At the HSE06 level, monoclinic bismuth vanadate (BiVO₄) (space group #15) shows a calculated electronic band gap of 4.52 eV. At the r2SCAN level, orthorhombic MgPd₈Sn₂ (space group #71) shows a formation energy per atom of -0.49 eV/atom. According to r²SCAN shifted to the HSE06 gap, orthorhombic lithium zinc germanate (Li₂ZnGeO₄) (space group #31) has a n_∞ of 1.73, a high-frequency dielectric constant of 2.98, a n at 589 nm of 1.75, a zero-frequency electronic birefringence Δn(0) of 0.017, a birefringence at 589 nm of 0.019 and an Abbe number of 45. At the r2SCAN level, rhombohedral ordered Ca₂Mg₀.₅Zn₀.₅Ga (space group #166) shows a PDOS(E_F) of calcium 3d orbitals per eV per atom of Ca of 0.36, a PDOS(E_F) of zinc 3d orbitals per eV per atom of Zn of 0.005, a PDOS(E_F) of gallium 4s orbitals per eV per atom of Ga of 0.014 and a PDOS(E_F) of gallium 4p orbitals per eV per atom of Ga of 0.66.